r²SCAN+rVV10 run on P63/mmc MoS2(0001) on I-42d ZnCN2(110) finished: work of separation W_sep = 0.306 J m⁻², shortest film–substrate distance = 3.05 Å, interface dipole potential = -0.0812 eV
r²SCAN+rVV10 run on P212121 GeF2(101) on P63/mmc BN(0001) finished: work of separation W_sep = 0.225 J m⁻², shortest film–substrate distance = 3.14 Å, interface dipole potential = 0.283 eV
r²SCAN+rVV10 run on Cmcm ZrGe2(010) on Cmcm HfGe2(010), fit 2 finished: work of separation W_sep = 3.64 J m⁻², shortest film–substrate distance = 2.86 Å, contact potential difference = 1.46 eV
r²SCAN+rVV10 with HSE06 band edges run on tetragonal HfO₂(101)/LaOS(110) junction finished: VBO (HfO₂ relative to LaOS) = -3.83 eV, CBO (HfO₂ relative to LaOS) = -0.0384 eV